- La$_{6}$P$_{3}$As$_{2}$Bi in C2/m, neutral phosphorus-on-arsenic antisite (P$_{\mathrm{As}}$), cell size N$_{atoms}$ = 36: r2SCAN mean outward shift of the defect site's first shell of neighbours -0.032 Å, largest shift of a host atom 0.038 Å
- Mg$_{2}$VIn$_{3}$S$_{8}$ in R-3m, neutral magnesium-on-indium antisite (Mg$_{\mathrm{In}}$), cell size N$_{atoms}$ = 28: r2SCAN mean outward shift of the defect site's first shell of neighbours -0.008 Å, largest shift of a host atom 0.119 Å
- CsAcS2 in R3m, neutral Ac-on-Cs antisite, 28-atom cell: r2SCAN mean outward shift of the defect site's first shell of neighbours -0.209 Å, largest shift of a host atom 0.233 Å
- Cd5S3Se2 in Immm, neutral S vacancy (site 1 of 2), 30-atom cell: r2SCAN mean outward shift of the defect site's first shell of neighbours 0.130 Å, largest shift of a host atom 0.161 Å
- CsCuZrSe3 in Cmcm, neutral Cs vacancy, 36-atom cell: r2SCAN mean outward shift of the defect site's first shell of neighbours -0.027 Å, largest shift of a host atom 0.216 Å
- MnFePt$_{2}$Ni$_{12}$ in P4/mmm, neutral nickel-on-platinum antisite (Ni$_{\mathrm{Pt}}$) (site 2 of 2), cell size N$_{atoms}$ = 32: PBEsol mean outward shift of the defect site's first shell of neighbours -0.048 Å, largest shift of a host atom 0.052 Å
- NaPSe$_{3}$ in P-1, neutral selenium-site vacancy (V$_{\mathrm{Se}}$) (site 2 of 3), cell size N$_{atoms}$ = 30: PBEsol mean outward shift of the defect site's first shell of neighbours -0.220 Å, largest shift of a host atom 0.382 Å
- Y$_{4}$Au$_{3}$Al in Pmm2, neutral yttrium-site vacancy (V$_{\mathrm{Y}}$) (next to 4 Al and 3 Au), cell size N$_{atoms}$ = 32: r2SCAN mean outward shift of the defect site's first shell of neighbours -0.232 Å, largest shift of a host atom 0.444 Å
- Sc$_{2}$Ni$_{3}$Sn$_{2}$ in R3m, neutral scandium-site vacancy (V$_{\mathrm{Sc}}$) (13-fold site), cell size N$_{atoms}$ = 28: r2SCAN mean outward shift of the defect site's first shell of neighbours -0.037 Å, largest shift of a host atom 0.105 Å
- MgAu$_{6}$In in P-6m2, neutral gold-site vacancy (V$_{\mathrm{Au}}$) (site 1 of 2), cell size N$_{atoms}$ = 24: r2SCAN mean outward shift of the defect site's first shell of neighbours -0.059 Å, largest shift of a host atom 0.128 Å
- In$_{2}$GaTe$_{2}$Se in I4mm, neutral selenium-on-tellurium antisite (Se$_{\mathrm{Te}}$) (next to 1 Ga and 5 In), cell size N$_{atoms}$ = 30: r2SCAN mean outward shift of the defect site's first shell of neighbours -0.057 Å, largest shift of a host atom 0.102 Å
- LaIrRhSb$_{2}$ in P4/nmm, neutral antimony-on-rhodium antisite (Sb$_{\mathrm{Rh}}$), cell size N$_{atoms}$ = 30: r2SCAN mean outward shift of the defect site's first shell of neighbours 0.279 Å, largest shift of a host atom 0.513 Å
- TiPt$_{2}$CuAl$_{2}$ in P2/m, neutral titanium-on-platinum antisite (Ti$_{\mathrm{Pt}}$) (13-fold site), cell size N$_{atoms}$ = 36: r2SCAN mean outward shift of the defect site's first shell of neighbours 0.014 Å, largest shift of a host atom 0.400 Å
- In$_{2}$Ga$_{5}$As$_{6}$Sb in Imm2, neutral arsenic-site vacancy (V$_{\mathrm{As}}$) (site 2 of 6), cell size N$_{atoms}$ = 28: r2SCAN mean outward shift of the defect site's first shell of neighbours -0.176 Å, largest shift of a host atom 0.760 Å
- HfTi$_{5}$Nb$_{2}$N$_{8}$ in I4/mmm, neutral nitrogen-site vacancy (V$_{\mathrm{N}}$) (next to 1 Hf, 2 Nb and 3 Ti), cell size N$_{atoms}$ = 32: r2SCAN mean outward shift of the defect site's first shell of neighbours -0.010 Å, largest shift of a host atom 0.069 Å
- Hf2Se3Te in P3m1, neutral Te-on-Se antisite (site 6 of 6), 36-atom cell: r²SCAN+D3(BJ) mean outward shift of the defect site's first shell of neighbours 0.079 Å, largest shift of a host atom 0.093 Å
- TiAg2Al9 in P4/mmm, neutral Al vacancy (site 2 of 4), 48-atom cell: r2SCAN mean outward shift of the defect site's first shell of neighbours -0.067 Å, largest shift of a host atom 0.204 Å
- In$_{8}$P$_{7}$As in Pmmm, neutral arsenic-on-indium antisite (As$_{\mathrm{In}}$) (site 3 of 4), cell size N$_{atoms}$ = 32: r2SCAN mean outward shift of the defect site's first shell of neighbours -0.093 Å, largest shift of a host atom 0.177 Å
- TiNb$_{5}$Al$_{2}$C$_{4}$ in P-3m1, neutral titanium-on-aluminum antisite (Ti$_{\mathrm{Al}}$), cell size N$_{atoms}$ = 48: r2SCAN mean outward shift of the defect site's first shell of neighbours 0.017 Å, largest shift of a host atom 0.055 Å
- Cd$_{4}$Hg$_{3}$Te$_{7}$ in Imm2, neutral cadmium-site vacancy (V$_{\mathrm{Cd}}$) (site 3 of 4), cell size N$_{atoms}$ = 28: PBEsol mean outward shift of the defect site's first shell of neighbours -0.285 Å, largest shift of a host atom 0.299 Å
- In$_{2}$Al$_{6}$As$_{3}$Sb$_{5}$ in R3m, neutral arsenic-on-antimony antisite (As$_{\mathrm{Sb}}$) (site 3 of 5), cell size N$_{atoms}$ = 48: PBEsol mean outward shift of the defect site's first shell of neighbours -0.143 Å, largest shift of a host atom 0.149 Å
- In$_{2}$Ga$_{4}$N$_{5}$As in P3, neutral nitrogen-site vacancy (V$_{\mathrm{N}}$) (next to 3 Ga and 1 In), cell size N$_{atoms}$ = 36: r2SCAN mean outward shift of the defect site's first shell of neighbours -0.043 Å, largest shift of a host atom 0.220 Å
- Ga$_{2}$B$_{2}$P$_{3}$Sb in P1, neutral gallium-site vacancy (V$_{\mathrm{Ga}}$) (site 1 of 4), cell size N$_{atoms}$ = 32: r2SCAN mean outward shift of the defect site's first shell of neighbours -0.137 Å, largest shift of a host atom 0.341 Å
- La$_{6}$CO$_{5}$ in C2/m, neutral lanthanum-site vacancy (V$_{\mathrm{La}}$) (site 2 of 2), cell size N$_{atoms}$ = 36: r2SCAN mean outward shift of the defect site's first shell of neighbours 0.217 Å, largest shift of a host atom 0.284 Å
- AgCu$_{2}$VSe$_{4}$ in P-42m, neutral silver-on-copper antisite (Ag$_{\mathrm{Cu}}$), cell size N$_{atoms}$ = 32: r2SCAN mean outward shift of the defect site's first shell of neighbours 0.166 Å, largest shift of a host atom 0.191 Å
- Pt$_{9}$Pd$_{2}$Zn in P4/mmm, neutral zinc-site vacancy (V$_{\mathrm{Zn}}$), cell size N$_{atoms}$ = 48: r2SCAN mean outward shift of the defect site's first shell of neighbours -0.038 Å, largest shift of a host atom 0.042 Å
- TiMnCoGa in F-43m, neutral cobalt-on-titanium antisite (Co$_{\mathrm{Ti}}$), cell size N$_{atoms}$ = 32: r2SCAN (remark: doubtful) mean outward shift of the defect site's first shell of neighbours -0.069 Å, largest shift of a host atom 0.163 Å
- HgGeTe in P3m1, neutral Ge vacancy, 27-atom cell: r2SCAN mean outward shift of the defect site's first shell of neighbours 0.058 Å, largest shift of a host atom 0.271 Å
- Y2Ga3Al3 in R-3m, neutral Al-on-Ga antisite, 32-atom cell: r2SCAN mean outward shift of the defect site's first shell of neighbours -0.001 Å, largest shift of a host atom 0.041 Å
- La2ScPt4Ga3 in P-4m2, neutral Pt vacancy (site 3 of 3), 30-atom cell: r2SCAN mean outward shift of the defect site's first shell of neighbours 0.012 Å, largest shift of a host atom 0.119 Å
- LuCr$_{4}$Al$_{8}$ in I4/mmm, neutral chromium-site vacancy (V$_{\mathrm{Cr}}$), cell size N$_{atoms}$ = 26: PBEsol (remark: doubtful) mean outward shift of the defect site's first shell of neighbours 0.013 Å, largest shift of a host atom 0.090 Å
- In$_{2}$AlAsSb$_{2}$ in P3m1, neutral aluminum-on-antimony antisite (Al$_{\mathrm{Sb}}$) (site 3 of 4), cell size N$_{atoms}$ = 36: r2SCAN mean outward shift of the defect site's first shell of neighbours -0.122 Å, largest shift of a host atom 0.245 Å